{"compound": "Zn2Ga2O5", "space_group": "R3m", "system": "+1.5% biaxial strain in the (10-10) plane", "method": "HSE06", "calculated minimum vertical band gap [eV]": 2.861, "strain-induced change in total energy [meV per atom]": 3.564, "average in-plane normal stress (+ tensile, − compressive) [GPa]": 3.472}
{"compound": "SSe3Te2Y4", "space_group": "C2, #5", "method": "r2SCAN", "calculated minimum vertical band gap [eV]": 2.120}
{"compound": "CuScTe2", "space_group": "R3m, #160", "method": "MVS", "calculated minimum vertical band gap [eV]": 1.108}
{"compound": "ScInGa2N4", "space_group": "R-3m", "system": "+2.4% biaxial strain in the (0001) plane", "method": "HSE06", "calculated minimum vertical band gap [eV]": 2.645}
{"compound": "IrPS", "space_group": "P2_13, #198", "system": "+3.6% [001] uniaxial strain", "method": "GW (G0W0@HSE06)", "calculated minimum vertical band gap [eV]": 3.228}
{"compound": "AsMgRb", "space_group": "P4/nmm, #129", "system": "cell parameters taken from RbMgP", "method": "TASK", "calculated minimum vertical band gap [eV]": 3.283}
{"compound": "CaLaAgSe3", "space_group": "P21/m", "method": "HSE06", "calculated minimum vertical band gap [eV]": 1.977}
{"compound": "RbYS2", "space_group": "P63/mmc", "system": "+0.75% biaxial strain in the (10-10) plane", "method": "HSE06", "calculated minimum vertical band gap [eV]": 4.054, "strain-induced change in total energy [meV per atom]": 0.876, "average in-plane normal stress (+ tensile, − compressive) [GPa]": 0.677}
{"compound": "F6MgRa2", "space_group": "I4/mmm, #139", "system": "cell parameters taken from Ba2MgF6", "method": "PBEsol", "calculated minimum vertical band gap [eV]": 6.688}
{"compound": "Ga2HgSe4", "space_group": "P-42m, #111", "method": "HISS", "calculated minimum vertical band gap [eV]": 2.028, "measured": "Ga2HgSe4 (thiogallate, I-4): smallest direct gap = 1.95 eV (300 K, optical)"}
{"compound": "HSY", "space_group": "P-6m2, #187", "system": "(11-20)-plane biaxial strain: -0.8%", "method": "HSE06", "calculated minimum vertical band gap [eV]": 3.014}
{"compound": "AsGaInP", "space_group": "R3m, #160", "system": "(0001)-plane biaxial strain: -3%", "method": "TPSS", "calculated minimum vertical band gap [eV]": 0.160}
{"compound": "In3Al2As5", "space_group": "I-4m2", "method": "PBEsol", "calculated minimum vertical band gap [eV]": 0.345}
{"compound": "NSbTe", "space_group": "P2_1/c, #14", "system": "(001)-plane biaxial strain: +1%", "method": "DD-RSH-CAM+SOC", "remark": "doubtful: the cells may differ in a second way, such as a distortion that only some of them made, so their differences needn't come from the stated change", "calculated minimum vertical band gap [eV]": 1.383}
{"compound": "InAl3Ga2N6", "space_group": "Cm", "system": "+1.5% biaxial strain in the (001) plane", "method": "HLE17", "calculated minimum vertical band gap [eV]": 2.733}
{"compound": "BrSSb", "space_group": "P3m1, #156", "system": "cell parameters taken from InSBr", "method": "HSE06+D3(BJ)", "calculated minimum vertical band gap [eV]": 1.705, "measured": "unstrained BrSSb (Pnma): optical gap = 2.2 eV (approximate, light absorption)"}